Relaxed structures from a DFT study of these cases:
- interstitial F in V2N (P-31m)
- a neutral N vacancy in V2N (P-31m); the lowest of the inequivalent N sites
- F trapped at a vacancy of N in V2N (P-31m); the lowest of the inequivalent N sites
- a neutral V vacancy in V2N (P-31m)
- F trapped at a vacancy of V in V2N (P-31m)
- F migration by the interstitial mechanism in V2N (P-31m)

They can include metastable forms, forms that only their symmetry keeps from distorting, and reference structures, such as a clean host or a free molecule. Many lattices were held, and may come from another functional. Learned potentials proposed many of the starting structures, and made any amorphous part.

A supercell (1 F, 36 N and 72 V atoms), relaxed in r2SCAN:
109
Lattice="-4.8884 8.4669 4.5249 4.8884 8.4669 -4.5249 -9.7768 0 -4.5249" pbc="T T T"
V -5.768 6.944 -8.102
V -3.132 8.466 -8.102
V -5.768 9.989 -8.102
N -4.889 5.681 -6.786
N -7.303 7.073 -6.787
N -2.476 7.074 -6.786
F -4.888 8.467 -6.786
N -7.302 9.86 -6.787
N -2.476 9.859 -6.786
N -4.889 11.253 -6.787
V -6.516 5.649 -5.663
V -1.636 8.467 -5.663
V -6.516 11.284 -5.663
V -4.011 6.946 -5.471
V -6.647 8.466 -5.471
V -4.011 9.988 -5.471
N -7.333 4.233 -4.524
N -2.442 4.229 -4.518
N -9.782 8.467 -4.518
N -0.001 8.467 -4.524
N -7.333 12.7 -4.524
N -2.442 12.705 -4.518
N -4.89 8.467 -4.429
V -5.706 1.428 -3.414
V -8.151 2.816 -3.386
V -3.28 2.802 -3.421
V -10.576 4.24 -3.413
V -5.684 4.239 -3.42
V -0.788 4.241 -3.421
V -8.153 5.664 -3.42
V -3.263 5.65 -3.413
V 1.615 5.654 -3.413
V -10.599 7.028 -3.421
V -5.716 7.033 -3.354
V -0.83 7.041 -3.421
V -8.141 8.467 -3.413
V -3.235 8.467 -3.353
V 1.636 8.466 -3.386
V -10.599 9.906 -3.422
V -5.716 9.9 -3.354
V -0.83 9.892 -3.421
V -8.153 11.27 -3.421
V -3.263 11.283 -3.413
V 1.615 11.278 -3.414
V -10.576 12.694 -3.413
V -5.684 12.695 -3.421
V -0.788 12.692 -3.421
V -8.151 14.117 -3.386
V -3.28 14.131 -3.421
V -5.706 15.505 -3.414
N -4.886 2.824 -2.261
N -9.777 5.648 -2.262
N -0.004 5.642 -2.262
N -9.777 11.285 -2.262
N -0.004 11.291 -2.262
N -4.886 14.11 -2.262
N -4.885 5.634 -2.246
N -2.438 7.047 -2.246
N -7.344 7.054 -2.246
N -7.344 9.88 -2.246
N -2.438 9.886 -2.246
N -4.885 11.299 -2.246
V -4.06 1.427 -1.1
V -6.505 2.813 -1.111
V -1.626 2.816 -1.11
V -8.977 4.24 -1.111
V -4.101 4.226 -1.103
V 0.793 4.229 -1.1
V -11.4 5.665 -1.1
V -6.506 5.665 -1.096
V -1.61 5.664 -1.103
V -8.955 7.029 -1.103
V -4.061 7.032 -1.094
V 0.816 7.04 -1.111
V -11.414 8.467 -1.11
V -6.545 8.467 -1.094
V -1.654 8.467 -1.096
V -8.955 9.905 -1.103
V -4.061 9.901 -1.094
V 0.816 9.894 -1.111
V -11.4 11.269 -1.1
V -6.506 11.268 -1.096
V -1.611 11.269 -1.103
V -8.977 12.694 -1.111
V -4.101 12.707 -1.103
V 0.793 12.705 -1.1
V -6.505 14.121 -1.111
V -1.626 14.118 -1.11
V -4.06 15.507 -1.1
N -2.448 4.238 -0.005
N -9.772 8.467 -0.005
N -4.889 8.467 0.002
N -2.448 12.695 -0.005
V -3.271 5.665 1.099
V -5.717 7.033 1.097
V -8.124 8.467 1.099
V -3.233 8.467 1.097
V -5.717 9.901 1.097
V -3.272 11.268 1.099
N -4.893 5.633 2.249
N -7.341 7.047 2.248
N -2.433 7.053 2.249
N -7.341 9.887 2.248
N -2.433 9.88 2.249
N -4.893 11.3 2.248
V -4.061 7.033 3.357
V -6.545 8.467 3.357
V -4.061 9.9 3.357
N -4.889 8.467 4.432

A supercell (1 F, 36 N and 72 V atoms), relaxed in r2SCAN:
109
Lattice="-4.8884 8.4669 4.5249 4.8884 8.4669 -4.5249 -9.7768 0 -4.5249" pbc="T T T"
V -5.713 7.048 -7.94
V -3.247 8.472 -7.94
V -5.718 9.904 -7.934
N -7.332 7.062 -6.78
N -7.336 9.88 -6.779
N -2.45 9.88 -6.78
N -4.889 11.293 -6.779
V -6.731 11.658 -5.991
V -6.518 5.648 -5.645
V -4.039 6.996 -5.631
V -6.539 8.444 -5.623
V -1.632 8.468 -5.646
V -4.043 9.883 -5.623
F -6.034 10.45 -4.651
N -4.84 8.383 -4.562
N -7.331 4.228 -4.529
N 0.004 8.463 -4.529
N -7.347 12.725 -4.466
V -5.726 1.425 -3.411
V -8.165 2.811 -3.421
V -3.267 2.802 -3.419
V -5.679 4.22 -3.425
V -0.794 4.23 -3.419
V -10.573 4.253 -3.445
V -3.258 5.643 -3.414
V -8.159 5.653 -3.418
V 1.629 5.672 -3.411
V -10.61 7.041 -3.417
V -5.725 6.972 -3.426
V -0.816 7.028 -3.425
V -3.176 8.444 -3.426
V -8.161 8.459 -3.396
V 1.647 8.477 -3.42
V -10.621 9.89 -3.429
V -0.817 9.892 -3.418
V -8.218 11.282 -3.422
V -3.245 11.297 -3.395
V 1.603 11.283 -3.446
V -10.596 12.704 -3.403
V -0.793 12.709 -3.417
V -5.662 12.758 -3.422
V -3.254 14.143 -3.429
V -8.172 14.154 -3.419
V -5.704 15.528 -3.403
V -5.483 9.496 -3.061
N -2.442 1.412 -2.264
N -4.888 2.817 -2.266
N -0.002 2.821 -2.264
N -4.881 5.631 -2.258
N 0.004 5.642 -2.266
N -9.779 5.66 -2.269
N -7.332 7.039 -2.258
N -2.437 7.042 -2.258
N -7.327 9.881 -2.305
N -2.43 9.869 -2.257
N -9.786 11.284 -2.263
N -4.894 11.286 -2.305
N -0.013 11.299 -2.269
N -9.78 14.106 -2.263
N -4.88 14.117 -2.263
N -7.326 15.523 -2.263
V -4.065 1.417 -1.123
V -6.498 2.806 -1.1
V -1.621 2.807 -1.119
V -8.958 4.24 -1.13
V -4.098 4.232 -1.117
V 0.806 4.229 -1.123
V -11.386 5.712 -1.092
V -6.501 5.66 -1.108
V -1.617 5.665 -1.117
V -8.952 7.045 -1.11
V 0.818 7.031 -1.1
V -4.073 7.054 -1.114
V -11.43 8.476 -1.102
V -6.54 8.455 -1.089
V -1.652 8.46 -1.108
V -8.941 9.889 -1.116
V -4.052 9.891 -1.089
V 0.807 9.878 -1.129
V -11.391 11.273 -1.114
V -6.504 11.264 -1.131
V -1.626 11.275 -1.11
V -8.975 12.691 -1.105
V -4.095 12.688 -1.115
V 0.746 12.716 -1.092
V -6.504 14.118 -1.105
V -1.625 14.137 -1.102
V -4.067 15.501 -1.114
N -0.005 0.009 0.003
N -7.327 4.237 -0.002
N -2.449 4.241 -0.031
N -9.778 8.475 -0.001
N -4.886 8.462 0.025
N -0.006 8.464 -0.002
N -7.325 12.687 -0.007
N -2.451 12.706 -0.001
V -3.261 5.648 1.114
V -5.712 7.036 1.117
V -8.137 8.474 1.118
V -3.238 8.465 1.117
V -5.713 9.896 1.113
V -3.27 11.284 1.118
N -4.892 5.654 2.261
N -7.333 7.061 2.265
N -2.451 7.063 2.261
N -2.449 9.881 2.265
V -4.07 7.048 3.417
V -6.537 8.47 3.416
V -4.067 9.896 3.416

A supercell (1 F, 35 N and 72 V atoms), relaxed in r2SCAN:
108
Lattice="-4.8884 8.4669 4.5249 4.8884 8.4669 -4.5249 -9.7768 0 -4.5249" pbc="T T T"
N -4.904 8.485 -9.025
V -5.713 7.034 -7.929
V -3.238 8.471 -7.929
V -5.718 9.898 -7.934
N -4.889 5.64 -6.784
N -2.444 7.055 -6.783
N -2.446 9.879 -6.783
V -6.508 5.662 -5.628
V -4.063 7.037 -5.632
V -6.538 8.462 -5.63
V -1.651 8.466 -5.629
V -4.065 9.895 -5.631
V -6.504 11.258 -5.626
N -7.335 4.231 -4.524
N -2.445 4.232 -4.525
N -4.889 8.466 -4.525
N 0 8.466 -4.524
N -7.341 12.677 -4.501
V -10.488 7.057 -3.473
V -5.717 1.43 -3.406
V -8.159 2.806 -3.416
V -3.274 2.806 -3.42
V -10.568 4.235 -3.423
V -5.683 4.232 -3.419
V -0.795 4.231 -3.42
V -8.156 5.655 -3.408
V -3.269 5.661 -3.419
V 1.619 5.662 -3.421
V -5.714 7.037 -3.42
V -0.825 7.037 -3.418
V -8.114 8.47 -3.424
V -3.238 8.465 -3.421
V 1.65 8.462 -3.42
V -10.605 9.895 -3.423
V -5.71 9.898 -3.421
V -0.824 9.895 -3.418
V -8.158 11.266 -3.409
V -3.27 11.271 -3.421
V 1.616 11.258 -3.424
V -10.572 12.697 -3.419
V -5.68 12.701 -3.405
V -0.801 12.702 -3.408
V -8.162 14.127 -3.405
V -3.266 14.128 -3.417
V -5.71 15.501 -3.407
N -2.449 1.413 -2.262
N -9.778 2.822 -2.262
N -4.89 2.822 -2.262
N 0 2.821 -2.262
N -4.891 5.646 -2.265
N 0 5.64 -2.266
N -9.793 5.653 -2.263
N -7.333 7.056 -2.263
N -2.445 7.055 -2.267
N 2.444 7.053 -2.262
N -7.328 9.879 -2.262
N -2.443 9.879 -2.266
N 2.444 9.873 -2.263
N -9.777 11.288 -2.263
N -4.887 11.289 -2.262
N 0.001 11.289 -2.263
N -4.886 14.113 -2.259
V -4.067 1.431 -1.103
V -6.508 2.804 -1.104
V -1.619 2.799 -1.116
V -8.976 4.235 -1.116
V -4.098 4.234 -1.12
V 0.795 4.23 -1.106
V -11.356 5.553 -1.054
V -6.511 5.661 -1.107
V -1.616 5.66 -1.12
V -8.953 7.035 -1.104
V -4.067 7.034 -1.118
V 0.824 7.034 -1.121
V -6.544 8.469 -1.113
V -1.651 8.471 -1.12
V -11.354 8.554 -1.053
V -8.943 9.903 -1.104
V -4.061 9.897 -1.118
V 0.829 9.898 -1.116
V -11.401 11.274 -1.115
V -6.504 11.273 -1.104
V -1.619 11.273 -1.109
V -8.982 12.698 -1.105
V -4.094 12.699 -1.106
V 0.791 12.702 -1.101
V -6.508 14.128 -1.105
V -1.621 14.123 -1.116
V -4.063 15.505 -1.105
N -7.333 4.235 0
N -2.436 4.21 -0.024
N -9.753 8.47 0.022
N -4.913 8.47 -0.022
N 0.015 8.485 -0.025
N -2.443 12.698 -0.001
V -3.31 5.553 1.054
V -5.713 7.035 1.104
V -8.122 8.469 1.113
V -3.312 8.554 1.054
V -5.723 9.904 1.104
V -3.265 11.274 1.115
N -4.873 5.652 2.263
N -7.333 7.057 2.263
F -2.445 7.054 2.262
N -2.445 9.859 2.263
V -6.552 8.47 3.424
V -4.061 9.895 3.423
V -4.178 7.056 3.473

A supercell (1 F, 35 N and 72 V atoms), relaxed in r2SCAN:
108
Lattice="-4.8884 8.4669 4.5249 4.8884 8.4669 -4.5249 -9.7768 0 -4.5249" pbc="T T T"
V -5.763 6.951 -7.93
V -3.138 8.467 -7.93
V -5.763 9.982 -7.929
N -4.889 5.636 -6.775
N -7.339 7.05 -6.775
N -2.437 7.052 -6.775
N -7.339 9.883 -6.775
N -2.437 9.881 -6.775
N -4.89 11.297 -6.775
V -6.508 5.662 -5.62
V -4.064 7.038 -5.629
V -6.538 8.467 -5.628
V -1.65 8.467 -5.62
V -4.064 9.895 -5.629
V -6.507 11.271 -5.621
N -7.333 4.232 -4.516
N -2.444 4.233 -4.525
N -4.888 8.466 -4.523
N 0 8.466 -4.516
N -7.333 12.7 -4.516
V -5.707 1.432 -3.423
V -8.156 2.807 -3.408
V -3.274 2.806 -3.421
V -10.571 4.24 -3.423
V -5.681 4.235 -3.413
V -0.794 4.238 -3.421
V -8.157 5.665 -3.413
V -3.271 5.665 -3.421
V 1.613 5.658 -3.423
V -10.598 7.034 -3.421
V -5.714 7.036 -3.418
V -0.828 7.036 -3.413
V -8.123 8.466 -3.421
V -3.237 8.466 -3.418
V 1.646 8.466 -3.408
V -10.598 9.898 -3.421
V -5.714 9.897 -3.418
V -0.828 9.896 -3.413
V -8.157 11.268 -3.413
V -3.271 11.268 -3.421
V 1.613 11.274 -3.423
V -10.571 12.693 -3.423
V -5.68 12.698 -3.413
V -0.794 12.695 -3.42
V -8.155 14.125 -3.408
V -3.274 14.127 -3.421
V -5.707 15.501 -3.423
N -4.889 2.823 -2.263
N -9.776 5.645 -2.263
N -4.888 5.646 -2.262
N -0.001 5.645 -2.262
N -7.331 7.056 -2.262
N -2.446 7.056 -2.262
N -7.331 9.877 -2.262
N -2.446 9.877 -2.262
N -9.776 11.288 -2.263
N -4.888 11.287 -2.262
N -0.001 11.288 -2.262
N -4.889 14.11 -2.263
V -4.07 1.432 -1.102
V -6.503 2.806 -1.104
V -1.621 2.808 -1.118
V -8.983 4.238 -1.104
V -4.096 4.235 -1.112
V 0.794 4.241 -1.102
V -11.389 5.658 -1.102
V -6.506 5.665 -1.103
V -1.619 5.665 -1.111
V -8.949 7.036 -1.111
V -4.063 7.036 -1.106
V 0.821 7.035 -1.104
V -11.422 8.467 -1.118
V -6.54 8.466 -1.106
V -1.654 8.466 -1.103
V -8.949 9.897 -1.111
V -4.063 9.897 -1.106
V 0.821 9.898 -1.104
V -11.389 11.275 -1.102
V -6.506 11.268 -1.103
V -1.619 11.268 -1.111
V -8.983 12.695 -1.104
V -4.097 12.698 -1.111
V 0.794 12.693 -1.102
V -6.503 14.127 -1.104
V -1.622 14.125 -1.118
V -4.07 15.501 -1.102
F 0 -0.001 0
N -7.333 4.233 0
N -2.444 4.232 -0.009
N -9.778 8.466 -0.009
N -4.889 8.466 -0.001
N 0 8.466 0
N -2.444 12.701 -0.009
V -3.269 5.662 1.096
V -5.714 7.037 1.104
V -8.127 8.466 1.096
V -3.239 8.466 1.104
V -5.713 9.895 1.104
V -3.269 11.271 1.096
N -4.887 5.636 2.25
N -2.438 7.05 2.25
N -7.341 7.052 2.25
N -7.341 9.881 2.25
N -2.438 9.883 2.25
N -4.887 11.297 2.25
V -4.014 6.951 3.405
V -6.639 8.466 3.404
V -4.014 9.982 3.405

A supercell (1 F, 35 N and 72 V atoms), relaxed in r2SCAN:
108
Lattice="-4.8884 8.4669 4.5249 4.8884 8.4669 -4.5249 -9.7768 0 -4.5249" pbc="T T T"
V -5.724 7.019 -7.939
V -3.217 8.466 -7.939
V -5.724 9.914 -7.94
N -4.885 5.649 -6.789
N -2.45 7.054 -6.79
V -6.501 5.672 -5.631
V -4.06 7.033 -5.625
V -6.543 8.466 -5.625
V -1.661 8.466 -5.631
V -4.06 9.9 -5.625
V -6.502 11.261 -5.631
N -2.448 4.241 -4.527
N -7.322 4.25 -4.518
N -9.767 8.466 -4.527
N -4.888 8.466 -4.529
N -0.02 8.466 -4.519
N -7.322 12.682 -4.518
N -2.448 12.692 -4.527
V -5.717 1.43 -3.425
V -8.154 2.81 -3.419
V -3.28 2.819 -3.409
V -10.567 4.23 -3.425
V -5.677 4.235 -3.417
V -0.802 4.25 -3.409
V -8.158 5.668 -3.417
V -3.275 5.672 -3.427
V 1.62 5.666 -3.425
V -10.583 7.035 -3.409
V -5.714 7.035 -3.426
V -0.829 7.034 -3.417
V -8.115 8.466 -3.427
V -3.236 8.466 -3.426
V 1.643 8.466 -3.419
V -10.582 9.897 -3.409
V -5.714 9.897 -3.426
V -0.829 9.899 -3.417
V -8.158 11.265 -3.417
V -3.275 11.26 -3.427
V 1.62 11.266 -3.425
V -10.567 12.702 -3.425
V -5.677 12.697 -3.417
V -0.802 12.683 -3.409
V -8.154 14.122 -3.419
V -3.28 14.113 -3.409
V -5.717 15.502 -3.425
N -7.338 1.411 -2.265
N -9.773 2.817 -2.265
N -4.896 2.83 -2.261
N -9.765 5.641 -2.261
N -4.892 5.642 -2.269
N -0.003 5.655 -2.261
N -7.332 7.051 -2.269
N -2.44 7.058 -2.269
N 2.447 7.061 -2.265
N -7.332 9.882 -2.269
N -2.44 9.875 -2.269
N 2.447 9.872 -2.265
N -9.765 11.292 -2.261
N -4.892 11.29 -2.269
N -0.003 11.277 -2.262
N -4.896 14.103 -2.262
V -4.079 1.43 -1.104
V -6.504 2.801 -1.107
V -1.631 2.825 -1.137
V -8.987 4.234 -1.107
V -4.098 4.243 -1.102
V 0.801 4.247 -1.105
V -11.386 5.649 -1.104
V -6.51 5.658 -1.096
V -1.625 5.671 -1.102
V -8.941 7.039 -1.103
V -4.065 7.041 -1.146
V 0.826 7.033 -1.107
V -11.402 8.466 -1.137
V -6.534 8.466 -1.145
V -1.644 8.466 -1.096
V -8.941 9.894 -1.102
V -4.065 9.892 -1.146
V 0.826 9.9 -1.107
V -11.386 11.284 -1.105
V -6.51 11.275 -1.096
V -1.625 11.262 -1.102
V -8.986 12.698 -1.107
V -4.098 12.69 -1.102
V 0.801 12.685 -1.105
V -6.504 14.131 -1.107
V -1.631 14.108 -1.137
V -4.079 15.502 -1.104
N -2.446 4.237 0
N -9.772 8.466 0
N -4.888 8.466 -0.015
N -2.446 12.696 0
V -5.767 6.945 0.977
V -3.131 8.466 0.977
V -5.766 9.988 0.977
V -3.262 5.65 1.139
V -8.14 8.466 1.139
V -3.262 11.282 1.139
N -4.897 5.668 2.264
N -7.307 7.059 2.264
N -2.46 7.075 2.265
N -7.307 9.873 2.264
N -2.46 9.857 2.265
N -4.897 11.264 2.264
F -4.889 8.465 2.528
V -3.982 6.896 3.581
V -6.701 8.466 3.581
V -3.982 10.036 3.58

A supercell (1 F, 36 N and 71 V atoms), relaxed in r2SCAN:
108
Lattice="-4.8884 8.4669 4.5249 4.8884 8.4669 -4.5249 -9.7768 0 -4.5249" pbc="T T T"
V -5.679 7.067 -8.03
V -3.281 8.452 -8.03
V -5.752 9.964 -7.946
V -6.496 5.653 -5.668
V -4.058 7.029 -5.665
V -6.53 8.458 -5.67
V -1.647 8.452 -5.668
V -4.06 9.884 -5.67
V -6.502 11.263 -5.648
N -7.33 4.236 -4.555
N -4.883 8.458 -4.558
N -0.003 8.466 -4.554
N -7.333 12.702 -4.616
F -8.712 15.094 -4.525
V -8.168 11.238 -3.463
V -5.648 12.693 -3.463
V -5.714 1.423 -3.449
V -8.158 2.801 -3.449
V -3.275 2.795 -3.446
V -10.576 4.248 -3.443
V -5.691 4.234 -3.435
V -0.783 4.234 -3.446
V -8.147 5.655 -3.432
V -3.268 5.66 -3.446
V 1.625 5.66 -3.448
V -10.566 7.022 -3.45
V -5.709 7.036 -3.441
V -0.821 7.045 -3.436
V -8.115 8.457 -3.445
V -3.239 8.463 -3.441
V 1.653 8.466 -3.449
V -10.611 9.88 -3.439
V -5.708 9.888 -3.447
V -0.824 9.883 -3.432
V -3.266 11.257 -3.445
V 1.61 11.284 -3.442
V -10.593 12.689 -3.434
V -0.798 12.662 -3.449
V -3.251 14.13 -3.439
V -5.691 15.519 -3.433
V -7.986 13.834 -3.188
N -7.348 1.388 -2.319
N -9.773 2.839 -2.279
N -4.892 2.825 -2.289
N -9.758 5.643 -2.276
N -4.885 5.641 -2.291
N 0 5.649 -2.288
N -12.196 7.059 -2.273
N -7.319 7.054 -2.283
N -2.443 7.051 -2.291
N 2.471 7.058 -2.318
N -7.323 9.868 -2.287
N -2.449 9.866 -2.282
N 2.428 9.883 -2.278
N -9.776 11.272 -2.287
N -4.884 11.276 -2.287
N -0.007 11.273 -2.276
N -9.78 14.112 -2.309
N -4.873 14.102 -2.286
N -0.015 14.092 -2.273
N -7.331 15.526 -2.309
V -6.521 2.788 -1.152
V -11.369 5.692 -1.157
V 0.846 7.041 -1.152
V -11.399 8.457 -1.156
V 0.756 12.693 -1.155
V -1.624 14.101 -1.156
V -4.069 1.436 -1.128
V -1.632 2.826 -1.133
V -8.964 4.228 -1.137
V -4.103 4.238 -1.119
V 0.791 4.242 -1.128
V -6.501 5.653 -1.13
V -1.618 5.672 -1.119
V -8.924 7.039 -1.121
V -4.062 7.036 -1.141
V -6.525 8.462 -1.124
V -1.645 8.457 -1.13
V -8.943 9.886 -1.137
V -4.066 9.882 -1.124
V 0.821 9.878 -1.137
V -1.634 11.248 -1.121
V -11.394 11.265 -1.131
V -6.509 11.275 -1.143
V -8.972 12.687 -1.136
V -4.09 12.688 -1.136
V -6.501 14.114 -1.136
V -4.059 15.501 -1.131
N -0.083 0.145 0.004
N -7.328 4.22 -0.027
N -2.459 4.259 -0.01
N -4.875 8.445 -0.005
N -9.76 8.469 -0.021
N 0.01 8.457 -0.028
N -7.327 12.692 -0.013
N -2.453 12.687 -0.02
V -5.69 6.982 1.09
V -3.201 8.419 1.089
V -8.111 8.463 1.094
V -5.702 9.877 1.095
V -3.274 11.255 1.094
V -3.275 5.673 1.157
N -7.335 9.889 2.238
N -4.896 11.297 2.239
N -7.307 7.062 2.252
N -2.462 9.86 2.252
V -6.545 8.491 3.405
V -4.081 9.914 3.404
